Computed values

| Crystal | Symmetry | Method | Atomic volume [Å³/atom] |
|---|---|---|---|
| ScTiPt₂ | Pmma | r²SCAN | 16.6 |